Computed values

* GeS2 (Fdd2), V substituting for Ge (site 1 of 2), 1 in 12: DFT-HSE06 substitution energy -1.2 eV